First-principles data

With r2SCAN, we obtain for P substituting for Ti in anatase TiO2 (I41/amd) (1 in 10) an energy of substitution of 5.33 eV.
With r2SCAN, we obtain for the rock-salt AgF (001) surface (Fm-3m) (12.2-Å-thick slab) (remark: doubtful: the gap is so narrow that the bands may be crossed or inverted) a calculated minimum vertical band gap of 1.136 eV. Measurements on bulk AgF (Fm-3m) find a smallest direct gap of 4.63 eV (single crystal, direct transition at zone centre).
Calculations on K3TaNb2O9 (Pm) with r2SCANh yield a calculated width of the largest electronic gap close to E_F of 3.198 eV and a calculated energy gap between occupied and unoccupied states of 3.198 eV.
With r2SCAN+SOC, we obtain for the MgZrPdCu (110) surface (F-43m) (13.6-Å-thick slab) a WF of 3.78 eV.
With PET-OMat-S (machine-learned potential), we obtain for SrMg3C8 (Cm) a maximum zone-centre vibrational frequency of the computational cell of 1913 cm^-1.
With r2SCAN, we obtain for an Ir atom occupying a Pt lattice site (4-fold site) in Ca2Pt3PdAl4 (P-4m2) (site fraction 1/12) an average DOS within approximately ±0.4 eV of the Fermi level of 0.464 states/eV per atom.
Calculations on cubic antiperovskite Ba3SnN with r2SCAN yield a cell parameter a of 5.534 Å.
Calculations on the (001) surface of Sc5S2 (C2/c) (9.3 Å film) with HSE12s yield a WF of 3.39 eV.
With BLYP, we obtain for the Mg2RuH6 (111) surface (Fm-3m) (7.6-Å-thick slab) a valence band maximum below the vacuum level of 4.96 eV.
With r2SCAN, we obtain for Ta2MoFe (Fm-3m) (remark: doubtful) a mean Fermi velocity ⟨v_F⟩ of 3.921 10⁵ m/s.
Calculations on AgInSO (P2/m) with PBE0 yield a volume per atom of 17.8 Å^3/atom.
With r2SCAN+D3(BJ), we obtain for LiScPdSn (F-43m) (remark: doubtful) a CBM effective mass of 1.05 m₀.
With LDA, we obtain for an As atom occupying a Te lattice site in ordered Cd0.75Hg0.25Se0.5Te0.5 (Amm2) (site fraction 1/8) (remark: doubtful: it includes the strain energy of another functional's geometry) an energy of substitution of 1.24 eV.
With r2SCAN, we obtain for a S atom occupying a N lattice site (site 1 of 3) in ordered Zr0.125Ti0.875N (Cmmm) (site fraction 1/16) a cell parameter a of 6.128 Å, a b lattice parameter of 8.680 Å, a cell parameter along the c axis of 6.126 Å, a mean distance between the dopant and its 6 nearest neighbours of 2.371 Å and a change in average atomic volume of 3.548 %.
Calculations on LaNi2SbN (Cmcm) with PET-OMat-S (machine-learned potential) yield an E_form of -0.67 eV atom⁻¹.
Calculations on RbSc5Te4Se4 (Cm) with PBEsol (remark: doubtful: two programs disagree under PBEsol) yield a CBM effective mass of 0.65 m₀.
With HSE06, we obtain for a neutral K interstitial in KNa2BiBr6 (R3) (30-atom cell, from the pure elements) (remark: doubtful: it includes the strain energy of another functional's geometry) an E_form of -0.67 eV.
With HSE06, we obtain for a neutral N-site vacancy (site 1 of 3) in Ti6N5 (C2/m) (periodic cell with 33 atoms) an average DOS within approximately ±0.4 eV of the Fermi level of 0.320 states/eV per atom.
Calculations on the (010) surface of Pd2B (Pnnm) (10.2 Å film) with PBEsol yield a calculated E_gap of 0.00 eV.
With vdW-DF2, we obtain for Ga substituting for Sn in Ba3LaSn2O9 (P-3m1) (1 in 4) an average DOS within approximately ±0.4 eV of the Fermi level of 0.770 states/eV per atom.
With HISS+SOC, we obtain for a (110) thin film of ordered In0.5Ga0.5As (ca. 8 Å thick, outermost arsenic exchanged for antimony) an E_vac − E_CBM of 3.71 eV.
Calculations on Sn5S6 (C2/m) with PBEsol+D3(BJ) (remark: doubtful: it includes the strain energy of another functional's geometry) yield an E_form of -0.51 eV atom⁻¹.
With MS1, we obtain for Hf substituting for La in La2Pd4GaAl3 (C222) (1 in 6) (remark: doubtful: it includes the strain energy of another functional's geometry) an energy of substitution of 1.72 eV.
Calculations on Nb4AlC2P (P-6m2) with LDA yield an average DOS within approximately ±0.4 eV of the Fermi level of 0.388 states/eV per atom.